Calculated properties

Ga1 In1 S1 Se1 (R3m) | PBEsol | VRH shear modulus G 23.53 GPa | Young's modulus (Voigt–Reuss–Hill average) 61.41 GPa | single-crystal elastic constant C11 89.30 GPa | single-crystal elastic constant C12 41.20 GPa | single-crystal elastic constant C13 34.83 GPa | single-crystal elastic constant C33 74.88 GPa
Ga3 In1 N3 Sb1 (Pm) | PET-OMat-S (machine-learned potential) | VRH shear modulus G 20.16 GPa | Young's modulus (Voigt–Reuss–Hill average) 53.32 GPa | Poisson's ratio (Voigt–Reuss–Hill average) 0.323 | longitudinal sound velocity vl (polycrystalline) 3.756 km/s | transverse acoustic velocity vT in polycrystalline form 1.922 km/s | Debye characteristic temperature from elastic data 242.2 K
Ir3 W1 (Pm-3m) | PET-OMAD-S (machine-learned potential) | VRH shear modulus G 211.4 GPa | Young's modulus (Voigt–Reuss–Hill average) 526.1 GPa | single-crystal elastic constant C11 567.8 GPa | single-crystal elastic constant C12 231.0 GPa | single-crystal elastic constant C44 246.1 GPa | Poisson's ratio (Voigt–Reuss–Hill average) 0.245
ScAg2GaS4 (I-4) | MACE-MPA-0 (machine-learned potential) | VRH shear modulus G 13.40 GPa | Young's modulus (Voigt–Reuss–Hill average) 37.07 GPa | single-crystal elastic constant C11 60.04 GPa | single-crystal elastic constant C12 49.22 GPa | single-crystal elastic constant C13 47.44 GPa | single-crystal elastic constant C33 66.51 GPa
Hf3 In1 (Pm-3n) | PET-OMAD-S (machine-learned potential) | VRH shear modulus G 38.44 GPa | Young's modulus (Voigt–Reuss–Hill average) 102.8 GPa | single-crystal elastic constant C11 196.4 GPa | single-crystal elastic constant C12 58.85 GPa | single-crystal elastic constant C44 25.51 GPa | Poisson's ratio (Voigt–Reuss–Hill average) 0.336
In1 Mg9 Sn2 (P4/mmm) | SevenNet-0 (machine-learned potential) | VRH shear modulus G 6.96 GPa | Young's modulus (Voigt–Reuss–Hill average) 19.69 GPa | single-crystal elastic constant C11 52.71 GPa | single-crystal elastic constant C12 31.82 GPa | single-crystal elastic constant C13 31.83 GPa | single-crystal elastic constant C33 52.85 GPa
ordered In0.2Al0.8P (R3m) | PET-OMat-S (machine-learned potential) | VRH shear modulus G 43.43 GPa | Young's modulus (Voigt–Reuss–Hill average) 109.7 GPa | single-crystal elastic constant C11 141.8 GPa | single-crystal elastic constant C12 48.26 GPa | single-crystal elastic constant C13 39.71 GPa | single-crystal elastic constant C33 155.5 GPa
Cd2 Hg2 S1 Se3 (C2) | MACE-MPA-0+D3(BJ) (machine-learned potential) | VRH shear modulus G 10.85 GPa | Young's modulus (Voigt–Reuss–Hill average) 30.20 GPa | highest Γ-point phonon frequency of the simulation cell 251.3 cm^-1 | enthalpy of mixing ΔH_mix from the I-42d end members CdHgSe2 and CdHgS2 1.607 meV per atom | Poisson's ratio (Voigt–Reuss–Hill average) 0.391 | longitudinal sound velocity vl (polycrystalline) 3.046 km/s
Ag1 Au1 Ni2 Si4 Sr2 (C222) | SevenNet-l3i5 (machine-learned potential) | VRH shear modulus G 30.43 GPa | Young's modulus (Voigt–Reuss–Hill average) 81.40 GPa | Poisson's ratio (Voigt–Reuss–Hill average) 0.338 | longitudinal sound velocity vl (polycrystalline) 4.413 km/s | transverse acoustic velocity vT in polycrystalline form 2.186 km/s | Debye characteristic temperature from elastic data 276.1 K
Mg1 Pt2 Y1 (P4/mmm) | PET-MAD-S 1.6 (machine-learned potential) | VRH shear modulus G 35.39 GPa | Young's modulus (Voigt–Reuss–Hill average) 95.33 GPa | single-crystal elastic constant C11 129.8 GPa | single-crystal elastic constant C12 82.12 GPa | single-crystal elastic constant C13 93.85 GPa | single-crystal elastic constant C33 138.8 GPa
ordered Mg0.75Cd0.25Ge2 (R-3m) | MACE-MPA-0 (machine-learned potential) | VRH shear modulus G 16.39 GPa | Young's modulus (Voigt–Reuss–Hill average) 44.35 GPa | single-crystal elastic constant C11 75.09 GPa | single-crystal elastic constant C12 33.38 GPa | single-crystal elastic constant C13 40.56 GPa | single-crystal elastic constant C33 73.34 GPa
Pd5 Pt3 (R-3m) | PET-OMAD-S (machine-learned potential) | VRH shear modulus G 51.78 GPa | Young's modulus (Voigt–Reuss–Hill average) 144.6 GPa | single-crystal elastic constant C11 322.0 GPa | single-crystal elastic constant C12 194.7 GPa | single-crystal elastic constant C13 180.3 GPa | single-crystal elastic constant C33 331.1 GPa
Mg1 P2 Sn2 (Cmc2_1) | PBEsol | VRH shear modulus G 20.12 GPa | Young's modulus (Voigt–Reuss–Hill average) 52.16 GPa | Poisson's ratio (Voigt–Reuss–Hill average) 0.296 | longitudinal sound velocity vl (polycrystalline) 3.925 km/s | transverse acoustic velocity vT in polycrystalline form 2.112 km/s | Debye characteristic temperature from elastic data 244.0 K
Mg2Zr2Li (I4/mmm) | PET-OMat-S (machine-learned potential) (remark: doubtful: it relaxed to a cell whose proportions differ from the given one's by over 8%) | VRH shear modulus G 26.84 GPa | Young's modulus (Voigt–Reuss–Hill average) 69.05 GPa | single-crystal elastic constant C11 71.16 GPa | single-crystal elastic constant C12 44.81 GPa | single-crystal elastic constant C13 43.84 GPa | single-crystal elastic constant C33 77.30 GPa
ordered Hg0.25Cd0.75Te (I-42m) | r2SCAN | VRH shear modulus G 14.02 GPa | Young's modulus (Voigt–Reuss–Hill average) 37.69 GPa | single-crystal elastic constant C11 51.47 GPa | single-crystal elastic constant C12 34.86 GPa | single-crystal elastic constant C13 34.88 GPa
Sn3Pb2SeTe4 (C2/m) | PBEsol | VRH shear modulus G 28.63 GPa | Young's modulus (Voigt–Reuss–Hill average) 71.44 GPa | enthalpy of mixing ΔH_mix from the C2/m end members Pb5SeTe4 and Sn5SeTe4 3.316 meV per atom | Poisson's ratio (Voigt–Reuss–Hill average) 0.248 | longitudinal sound velocity vl (polycrystalline) 3.422 km/s | transverse acoustic velocity vT in polycrystalline form 1.981 km/s
ZnScAlSe3Te (P1) | PET-OMAD-S (machine-learned potential) | VRH shear modulus G 11.66 GPa | Young's modulus (Voigt–Reuss–Hill average) 31.15 GPa | Poisson's ratio (Voigt–Reuss–Hill average) 0.336 | longitudinal sound velocity vl (polycrystalline) 3.252 km/s | transverse acoustic velocity vT in polycrystalline form 1.616 km/s | Debye characteristic temperature from elastic data 180.7 K
Al2 Er1 (P6/mmm) | PET-OMat-S (machine-learned potential) | VRH shear modulus G 59.07 GPa | Young's modulus (Voigt–Reuss–Hill average) 141.4 GPa | single-crystal elastic constant C11 161.7 GPa | single-crystal elastic constant C12 39.72 GPa | single-crystal elastic constant C13 49.25 GPa | single-crystal elastic constant C33 109.0 GPa
Fe2 Sn1 Zr2 (Cmmm) | MACE-MPA-0 (machine-learned potential) | VRH shear modulus G 38.30 GPa | Young's modulus (Voigt–Reuss–Hill average) 102.4 GPa | Poisson's ratio (Voigt–Reuss–Hill average) 0.337 | longitudinal sound velocity vl (polycrystalline) 4.541 km/s | transverse acoustic velocity vT in polycrystalline form 2.254 km/s | Debye characteristic temperature from elastic data 286.4 K
Al5 Cu2 Rh3 (P4/mmm) | MACE-MPA-0 (machine-learned potential) | VRH shear modulus G 72.72 GPa | Young's modulus (Voigt–Reuss–Hill average) 189.8 GPa | single-crystal elastic constant C11 219.3 GPa | single-crystal elastic constant C12 130.4 GPa | single-crystal elastic constant C13 130.8 GPa | single-crystal elastic constant C33 240.1 GPa
ordered Ge0.75Si0.25 (R3m) | PBEsol | VRH shear modulus G 53.09 GPa | Young's modulus (Voigt–Reuss–Hill average) 128.7 GPa | single-crystal elastic constant C11 153.0 GPa | single-crystal elastic constant C12 39.75 GPa | single-crystal elastic constant C13 30.78 GPa
MgPbSn4S6 (P2/m) | r2SCAN | VRH shear modulus G 30.79 GPa | Young's modulus (Voigt–Reuss–Hill average) 77.20 GPa | highest Γ-point phonon frequency of the simulation cell 257.5 cm^-1 | Poisson's ratio (Voigt–Reuss–Hill average) 0.254 | longitudinal sound velocity vl (polycrystalline) 4.248 km/s | transverse acoustic velocity vT in polycrystalline form 2.440 km/s
Cu1 Ru3 (Pmmm) | PET-OMAD-S (machine-learned potential) | VRH shear modulus G 133.7 GPa | Young's modulus (Voigt–Reuss–Hill average) 345.2 GPa | Poisson's ratio (Voigt–Reuss–Hill average) 0.291 | longitudinal sound velocity vl (polycrystalline) 6.209 km/s | transverse acoustic velocity vT in polycrystalline form 3.368 km/s | Debye characteristic temperature from elastic data 476.8 K
In5 La1 Ru1 (P4/mmm) | PET-MAD-S 1.6 (machine-learned potential) | VRH shear modulus G 43.45 GPa | Young's modulus (Voigt–Reuss–Hill average) 107.1 GPa | single-crystal elastic constant C11 131.3 GPa | single-crystal elastic constant C12 25.28 GPa | single-crystal elastic constant C13 43.06 GPa | single-crystal elastic constant C33 115.9 GPa